{"formula": "LaPd6Cu6", "sg": "C2/m", "case": "neutral V_Pd center (site 3 of 3), 26-atom simulation cell", "xc": "N12", "density of states within about 0.4 eV of the Fermi level [states/eV per atom]": 0.333}